Computed values

When monoclinic Bi2MnFeO6 (#6) is calculated with r²SCAN+U+rVV10, the magnetic moment is 0.0 μ_B/atom.
When CuMnO2 (C2/m) is calculated with r²SCAN+U, the magnetic moment is 0.0 μ_B/atom.
We ran r²SCAN+U on Ba14Mn15GeO35 (F23) (remark: the magnetic order is undecided) and found that its magnetic moment is 0.2 μ_B/atom.
When trigonal Rb3BiF6 (#163) is calculated with r²SCAN, the magnetic moment is 0.0 μ_B/atom.
We ran r²SCAN+U on tetragonal CuMn2F6 (#136) (remark: the magnetic order is undecided) and found that its magnetic moment is 1.0 μ_B/atom.
We ran PBE on hexagonal Ba3ZrTe5 (#193) and found that its magnetic moment is 0.0 μ_B/atom.
We ran r²SCAN on triclinic CuZr3S6 (#1) and found that its magnetic moment is 0.0 μ_B/atom.
When triclinic Hg4O3Br (#2) is calculated with r²SCAN+rVV10, the magnetic moment is 0.0 μ_B/atom.
When tetragonal Sr2CrReO6 (#87) is calculated with r²SCAN+U, the magnetic moment is 0.1 μ_B/atom. In experiments on Sr2CrReO6 (I4/m), the saturation moment per atom is 0.086 μB (double perovskite, 4.2 K, at 5 T, 76.7% B-site order).
When tetragonal Ba3Mg2Cd4Zn6 (#139) is calculated with r²SCAN, the magnetic moment is 0.0 μ_B/atom.
When cubic Rb2PtHg (#225) is calculated with r²SCAN, the magnetic moment is 0.0 μ_B/atom.
When cubic Mg2ReH6 (#225) is calculated with r²SCAN, the magnetic moment is 0.1 μ_B/atom.
We ran r²SCAN on hexagonal Hf4CuP4 (#187) and found that its magnetic moment is 0.0 μ_B/atom.
We ran r²SCAN on Na2ZrCl6 (Pnnm) and found that its magnetic moment is 0.0 μ_B/atom.
We ran r²SCAN on LaCu3Mn4O11 (Cm) and found that its magnetic moment is 0.6 μ_B/atom.
We ran r²SCAN+U on monoclinic RbMo3F6 (#12) and found that its magnetic moment is 0.0 μ_B/atom.
When aragonite-type BaCO3 is calculated with PBE, the magnetic moment is 0.0 μ_B/atom.
We ran r²SCAN on monoclinic CsUO3Br (#11) and found that its magnetic moment is 0.0 μ_B/atom.
We ran HSE06 on tetragonal Pb2OF2 (#132) and found that its magnetic moment is 0.0 μ_B/atom.
When MoOBr2 (Immm) is calculated with r²SCAN+U+rVV10, the magnetic moment is 0.0 μ_B/atom.
We ran r²SCAN+rVV10 on triclinic Na2(HSO4)2·H2O (#1) and found that its magnetic moment is 0.0 μ_B/atom.
We ran r²SCAN on tetragonal CoAlSi (#129) and found that its magnetic moment is 0.0 μ_B/atom.
When tetragonal KBS2O8 (#82) is calculated with r²SCAN, the magnetic moment is 0.0 μ_B/atom.
When orthorhombic HfFeSb (#62) is calculated with PBE, the magnetic moment is 0.0 μ_B/atom.
When orthorhombic P2OSF4 (#36) is calculated with r²SCAN+D4, the magnetic moment is 0.0 μ_B/atom.
When cubic Cs3Sb is calculated with r²SCAN+rVV10, the magnetic moment is 0.0 μ_B/atom.
When rhombohedral CoFe2CrO6 (#155) is calculated with r²SCAN+U, the magnetic moment is 0.0 μ_B/atom.
When tetragonal CuMnCl4 (#82) is calculated with r²SCAN, the magnetic moment is 0.7 μ_B/atom.
We ran r²SCAN on UAsN (P4/nmm) and found that its magnetic moment is 0.3 μ_B/atom.
When orthorhombic Fe3O5 (#63) is calculated with r²SCAN+U, the magnetic moment is 0.0 μ_B/atom.
We ran r²SCAN on hexagonal LaCo3Ge2 (#191) and found that its magnetic moment is 0.0 μ_B/atom.
When rhombohedral Mg2Be2TiN4 (#166) is calculated with r²SCAN, the magnetic moment is 0.0 μ_B/atom.